formula & symmetry & case & theory & remark & result \\
\hline
hexagonal Al3Ir & P63/mmc & anti-site disordering, long-range order parameter S = 0.75, with 1 fully ordered and 0 fully disordered & LDA on PBEsol geometries & the perfect host distorts too; the lattice partly rebuilt itself on relaxing & density of states at the Fermi level 0.25 states/(eV atom); per-atom energy increase over the pristine crystal 0.125 eV/atom \\
gaseous Co(O)H & - & name: hydridooxocobalt & PBE0-D3(BJ)//ωB97X-D3(BJ) & not checked against measurements & vertical ionization potential 10.75 eV; AIE (cation rearranges) 6.54 eV; E(neutral) − E(anion) with both at the neutral equilibrium geometry 2.17 eV; AEA 2.18 eV; E(neutral) − E(anion) at the anion's equilibrium geometry 2.24 eV \\
c-boron phosphide & - & Mo interstitial defect, each chemical potential set to the energy per atom of the pure element & r²SCAN with HSE06 band edges & a lower state may be missing; not checked against measurements & formation energy (EF = Eg/2) 6.10 eV; favoured charge state with the Fermi energy at the middle of the band gap 0.00 e \\
Al & Fm-3m & free-standing 1.47 nm diameter [110] nanowire, 30 atoms per repeat, 300 K, current along the wire & RPBE on rescaled r²SCAN geometries & not checked against measurements & Sharvin conductance 22.7 G₀; ballistic electrical conductance divided by cross-section area 1.01 ×10¹⁵ S/m²; ballistic G/A as a fraction of the bulk value 0.697; relative conductivity σ/σ_bulk (constant-τ approximation, same τ for both) 0.552 \\